| formula | symmetry | system | theory | remark | result |
|---|---|---|---|---|---|
| noncrystalline SiO2 with a surface Si-CH3 concentration of 4.1 per nm² | - | reaction MoOCl4 → MoOCl4* (with its Mo=O added across a bond of the surface's Si, which opens), supercell area 1.45 nm², p_gas = 10 Pa | transition-state theory on rev-vdW-DF2//r2SCAN+rVV10 | this method missed its lab check on sticking probabilities; an unconfirmed saddle; may include the release of crowding strain; one patch of a glass that a learned potential made; the product can fall back, so it assumes a further step that takes 1 s; the slab may have a lower form; with estimated vibrations | log10 of the site-normalised net rate (s⁻¹) at 150 °C, parallel reactions not considered -19.6; log10 of the site-normalised net rate (s⁻¹) at 250 °C, parallel reactions not considered -18.4; log10 of the site-normalised net rate (s⁻¹) at 350 °C, parallel reactions not considered -17.6; log10 of the site-normalised net rate (s⁻¹) at 450 °C, parallel reactions not considered -17.0 |
| dangling bond on an N atom bonded to three Ga, near the Al2O3–GaN(0001) interface | - | 1.0 Å into the GaN from interface 2, the N face, (000-1), of GaN against Al2O3, total charge 0, reaction: N• + H2 → N-H + H | HSE06 + transition-state theory with a kT/h prefactor | one path at one site in one model; not checked against measurements | log10 of the backward rate constant in s⁻¹, including ZPE correction, at 125 °C 6.1; log10 of the backward rate constant in s⁻¹, including ZPE correction, at 400 °C 9.1 |
| single Ir adatom on a 2-ML pseudomorphic Rh film on Ir(111) | - | - | r2SCAN+rVV10 | this method missed its lab check on metal adatoms; the program warned about an electronic state; functionals disagree on its spin; the slab's magnetism may be an artefact; the added element's arrangement is assumed | energy change on adsorbing an isolated atom on the surface (negative if bound) -5.440 eV |
| monoclinic HfO2 | P21/c | interstitial Au, charge +3, atom: O with 1 Au at 1.99 Å and 3 Hf at 2.17 to 2.28 Å, 2.0 Å from the defect | PBEsol ΔSCF on r2SCAN geometries | such values missed their lab check | O 1s BE shift referenced to the same crystallographic site in the pristine host 1.79 eV; O 1s core-level binding energy shift relative to the average over O sites in the perfect crystal 1.55 eV |
| wurtzite Al0.75Sc0.25N with Zn on 12.5% of the cation sites and compensating vacancies on 4.17% of the N sites | - | stress-free, one quasi-random Al30Sc12Zn6N46 cell, uniform polarization reversal through the layered hexagonal structure | r2SCAN+rVV10 | this method missed its lab check; real films switch at far lower fields | intrinsic E_c from the steepest slope of the path (forward) 12.9 MV/cm; homogeneous-switching coercive field from the path's steepest slope, backward 12.2 MV/cm |
| amorphous Si4O5N2 | - | one HF molecule, at one cell's lowest site, centred 2.47 Å from the nearest atom of the undisturbed glass, closest contact H to O 1.61 Å | r2SCAN+rVV10 | not checked against measurements; a learned potential made the glass; for the intact gas, which may also react with the glass | solution energy (relative to the free gas, negative if bound) -0.54 eV; ZPE correction to the solution energy 0.07 eV |
| the gas-phase dissociative ionization e⁻ + ZnMe(OSiH3) → Zn(OSiH3) + CH3⁺ + 2 e⁻ | - | - | ωB97M-V//ωB97X-D3(BJ) | not checked against measurements | 0 K thermochemical limit for the reaction 13.05 eV |
| H-elimination step SiH3N(C(CH3)(NCH3))(CH3)(ad) → SiH2N(C(CH3)(NCH3))(CH3)(ad) + H(ad) on the Ru/Si termination of CsCl-structure RuSi(110) | - | - | harmonic transition-state theory on rev-vdW-DF2 | this method missed its lab check on barriers; it probably has a faster way to split; no saddle was found on the path | log10(k_f/s⁻¹) at 200 °C 9.7; log10(k_f/s⁻¹) at 300 °C 10.3; log10(k_f/s⁻¹) at 400 °C 10.8; 300 °C reverse rate constant per site at unit coverages, log10(k/s⁻¹) 8.2; log10 of the fraction of gas-phase collisions with the surface that lead to reaction at 300 °C 0.0 |
| gaseous PH2(OSiMe3) | - | name: (trimethylsiloxy)phosphine | ωB97M-V without VV10//ωB97X-D3(BJ) | not checked against measurements | mean static electronic polarizability volume α′ 13.7 Å3 |
| overlayer of O atoms on hexagonal MoSi2(10-11) (Si termination) | - | slab area 1.07 × 10⁻¹⁴ cm² per cell | r2SCAN+rVV10//rev-vdW-DF2 | not checked against measurements; the surface itself rearranges; may be far too high, as forms that rebuild the surface were set aside | mean formation energy per adsorbate at 23.4 per nm², against O2(g) -3.73 eV |
| gaseous CH3CF=CH2 | - | name: 2-fluoropropene | binary-encounter-Bethe (BEB) theory on Hartree-Fock orbitals with an ωB97M-V threshold | not checked against measurements | electron-impact ionization rate constant (Maxwellian EEDF, T_e = 2 eV) 1.4e-16 m³/s; electron-impact ionization rate constant (Maxwellian EEDF, T_e = 3 eV) 1.1e-15 m³/s; electron-impact ionization rate constant (Maxwellian EEDF, T_e = 5 eV) 7.8e-15 m³/s; electron-impact ionization rate constant (Maxwellian EEDF, T_e = 10 eV) 4.5e-14 m³/s |
| aqueous [Y(C2O4)(H2O)7]⁺ | - | tricapped trigonal prismatic, singlet, ligand bound by 2 carboxyl O; ligand, in any protonation state: oxalate | ωB97M-V/SMD//B3LYP-D4 with 12 explicit outer waters | - | net IAO charge on the outer-sphere waters 0.39 e |
| titanium silicide (TiSi2) | Fddd | substitutional Al on the Si site (Al_Si), a shortest, b intermediate, c longest | RPBE + defect scattering theory | not checked against measurements | direction-averaged residual resistivity per atomic percent in the dilute limit 2.86 μΩ cm per at.% |
| V_Ga–2H near the a-SiO2/a-InGaZnO4 interface | - | 2.6 Å from interface 1 on the amorphous InGaZnO4 side | HSE06 | one site in one model; includes a wider rearrangement of the stack; not checked against measurements | ΔE of the passivation reaction with H2 molecules as reference, E_F = midgap of a-InGaZnO4 (ΔE < 0 exothermic) -5.11 eV |
| Al adatom on the Al/Sc-terminated (100) surface of Cu3Au-type Al3Sc | - | ideal bulk truncation, energetically most favorable termination | PBEsol | the same calculation in r2SCAN missed its lab check on pure metals' adatoms | barrier height for migration 0.22 eV; diffusion activation energy including the defect formation energy, for the stoichiometric crystal at 300 °C 1.50 eV |
| amorphous mixed oxide of indium, gallium and zinc in the atomic proportions 2:2:1 | - | In atom (bonded to 6 O at 2.12 to 2.34 Å), undefected host, quenched structure no. 6 | r2SCAN | such values missed their lab check, which had only other elements; a learned potential made the glass | ¹¹⁵In quadrupolar coupling constant C_Q -137 MHz; asymmetry η_Q of the quadrupole coupling tensor 0.70 |
| wurtzite ZnO co-doped with Na (25% of cation sites) and Ga (25% of cation sites) | - | 0 GPa, Zn24Na12Ga12O48 quasirandom supercell, single configuration | HSE06 | not checked against measurements | cell parameter a 3.324 Å; c-axis lattice constant 5.265 Å |
| gas-phase ion-pair formation e⁻ + C6H5I → C6H4I⁺ (SMILES Ic1[c]cccc1) + H⁻ + e⁻ | - | parent molecule: iodobenzene | PBE0-D3(BJ)//ωB97X-D3(BJ) | not checked against measurements | 0 K thermochemical limit for the reaction 12.44 eV |
| OH-terminated amorphous InGaZnO4 (6.9 OH nm⁻²) | - | reaction Ru(tmm)(CO)3 → Ru(tmm)(CO)2* + CO (Ru(tmm)(CO)3 = tricarbonyl(trimethylenemethane)ruthenium) at a full inhibitor layer of butanethiol (bound by BuSH + OH* → C4H9S* + H2O; 5.2 per nm²), less one molecule per cell,, 1.16 nm² of surface per supercell | rev-vdW-DF2//r2SCAN+rVV10 | not checked against measurements; one patch of a glass that a learned potential made; the slab has a lower form | ΔE_rxn (separated reactants → adsorbed products) 2.46 eV; reaction energy from the separated reactants to the separated products 2.47 eV |
| tetragonal ZrO2 in P42/nmc with Si at 3.12% of the cation sites and uncompensated O vacancies at 3.12% of the O sites | - | 0 GPa, Zr31SiO62 quasirandom supercell, single configuration | PBEsol | not checked against measurements | pseudocubic lattice parameter, shortest axis 5.059 Å; b_pc (a_pc ≤ b_pc ≤ c_pc) 5.060 Å; length of the longest pseudocubic cell edge 5.142 Å |
| the gas-phase dissociative electron attachment e⁻ + Cu(OMe)2 → Cu(OMe)⁻ + OCH3 | - | - | ωB97M-V//ωB97X-D3(BJ) | not checked against measurements; the double hybrid and the other functionals disagree | 0 K thermochemical limit for the reaction 1.46 eV |
| HMe-amd adsorbed on Si-terminated IrSi(011) (axes b < a < c) | - | HMe-amd: N,N'-dimethylacetamidine | r2SCAN+rVV10//rev-vdW-DF2 | the same calculation in rev-vdW-DF2 missed its lab check on binding energies | harmonic-oscillator adsorption free energy at 10 Pa, 200 °C -1.12 eV; harmonic-oscillator adsorption free energy at 10 Pa, 300 °C -0.85 eV; harmonic-oscillator adsorption free energy at 10 Pa, 400 °C -0.57 eV |
| the reaction AlF2* → AlF* + F* on Al/Co-terminated CoAl(110) | - | - | RPBE//rev-vdW-DF2 | this method puts whole depositions too far uphill | Δ_rE for separately adsorbed species 0.60 eV |
| polar o-ZrO2 with 6.25% of the cations replaced by Gd and 1.56% of the O sites left vacant as compensation | - | (001) growth plane, -2% biaxial strain, disorder represented by a single quasi-random Zr30Gd2O63 supercell | r2SCAN+rVV10 | - | Bader charge of Gd (average) 2.21 e; Bader charge of Zr (average) 2.68 e; Bader charge of O (average) -1.35 e |
| (0001)-oriented α-Al2O3 with a hydroxylated surface, 15.3 bridge-bonded OH per nm² | - | reaction O-H* + AlMe2Cl → O-AlMeCl* + CH4 (first ligand exchange), slab model with a 1.37 nm² lateral cell | r2SCAN+rVV10 | - | zero-point correction to E_a from the adsorbed state -0.11 eV; zero-point vibrational contribution to the energy of the activated complex, relative to the separated reactants -0.04 eV; ZPE shift of the initial-state adsorption energy (before reaction) 0.07 eV; zero-point vibrational contribution to the energy of reaction, from isolated reactants to isolated products 0.02 eV |
| gaseous MoOF⁻ | - | triplet, anion of: fluorooxomolybdenum | ωB97X-D3(BJ) | - | zero point energy (ZPE) 0.106 eV |
| SiHF(ads) → SiH(ads) + F(ads) on Ni-terminated δ-Ni2Si(100) (axes b < a < c) | - | - | rev-vdW-DF2 | this method missed its lab check | transition-state energy relative to the adsorbed reactant 1.35 eV |
| a (001) superlattice of anatase TiO2 and ZrO2 | - | 1 and 1 cation planes in turn, stress-free, space group C2, the ideal anatase cell's axes a ≤ b, single domain at 0 K and fixed strain | r2SCAN+rVV10 with PBEsol's Born charges and ε∞ | this method missed its lab check; the cell is polar, so this may be a frozen ferroelectric's response | out-of-plane ε_r between E = ±1 MV/cm 25.8; dielectric polarisation induced along the layer normal by a 1 MV cm⁻¹ field 2.19 μC/cm²; stored energy density at an out-of-plane field of 1 MV/cm 1.09 J/cm³ |
| Al3Sc(111)/O-terminated α-quartz SiO2(0001) coincidence interface with Cu substituted on Al sites | - | area per solute 0.87 nm², supercell with 3:4 surface cells, rotation angle 30°, in-plane strains in SiO2 of 1.7% and 1.7% | PBEsol | the same calculation in r2SCAN missed its lab check; an idealized interface, with no sites tried inside the SiO2; the partner has distorted; a lower structure may exist; the conductor would break within itself first; the fracture surfaces are metastable; the bare oxygen-rich face may have a lower form | change in ideal work of separation per segregant atom, Rice-Wang thermodynamic model, segregant on the Al3Sc fracture surface (negative if embrittling) 0.73 eV |
| CuAu-I Ga0.5Al0.5As | - | substitutional Be on the Ga site (Be_Ga), atomically ordered alloy | r2SCAN with HSE06 band edges + a hydrogenic model with r2SCAN's band mass | this method missed its lab check | acceptor level (0/1-) above E_v 0.04 eV; acceptor level (0/1-) below E_c 1.81 eV |
| model native oxide of W: a-WO3, 4.1 OH nm⁻² | - | reaction [C2H3O2]* + HfCl4 → Cl* + [C2H3O2]HfCl3 at a full inhibitor layer of acetic acid (bound by AcOH + OH* → C2H3O2* + H2O; 3.4 per nm²), 1.46 nm² of surface per supercell | optB88-vdW//r2SCAN+rVV10 | not checked against measurements; an unconfirmed saddle; one patch of a glass that a learned potential made | transition-state energy relative to the separated reactants 0.59 eV; activation barrier from the adsorbed state 2.01 eV |
| Si3Ge (P-4m2) with B on 1.56% of the Ge sites (1.9×10²⁰ cm⁻³) | - | ordered alloy, periodic array of neutral dopants, at the undoped r2SCAN lattice, no spin-orbit coupling | r2SCAN | the same calculation in HSE06 missed its lab check | hole optical effective mass along c from the rigid bands of the pristine host at equal carrier density 0.312 m_e; conductivity effective mass perpendicular to c for the undoped host with rigid bands at the same hole concentration 0.317 m_e |